clean (10-10)-oriented Al0.25Ga0.75N surface, reaction NH3(g) → NH2* + H* (dissociative adsorption; NH2 goes to the Ga atom and H to the N atom) at two bonded surface atoms (bare Ga and bare N), lateral cell area of 1.29 nm² by transition-state theory on RPBE//r2SCAN+rVV10 (remark: r2SCAN+rVV10 missed its lab check on barriers; one random arrangement of the alloy; the adsorbed state is at another site) → lg(k/s⁻¹), adsorbed state → TS, at 700 °C 7.9, lg(k/s⁻¹), adsorbed state → TS, at 900 °C 8.9, lg(k/s⁻¹), adsorbed state → TS, at 1100 °C 9.5
B- and P-doped silica glass with B:P:Si = 3:2:14 (simulated as Si28B6P4O75), reaction Si-O + NH3 → Si-NH2 + H-O of one molecule with one Si-O bond, at a representative 1.61 Å Si–O bond, attacked Si coordinated by 4 O, leaving O by 2 Si, Si–O–Si angle 150°, before adsorption of the molecule by r2SCAN+rVV10 (remark: the glass is a bond-switching model) → Bader atomic charge Q of the attacked silicon centre 3.27 e, Bader charge of the leaving oxygen -1.63 e
Y-doped wurtzite Al0.75Sc0.25N with Y on 16.7% of cation sites, unstressed, disorder represented by a single Al28Sc12Y8N48 quasirandom cell by HSE06 hybrid DFT → ε⊥(0) relative to c at fixed strain 10.06, static k value along c at fixed strain 14.25
monoclinic ZrO2, space group P21/c, doped with erbium (6.25% of cation sites) and containing 1.56% compensating oxygen vacancies, in-plane lattice fixed to the polar phase's (001) plane at -2% biaxial strain, most stable orientation of this phase, one Zr30Er2O63 special quasirandom structure by r2SCAN+rVV10 (remark: not checked against measurements) → pseudocubic short-axis length 4.974 Å, length of the middle pseudocubic axis 5.173 Å, length of the longest pseudocubic cell edge 5.393 Å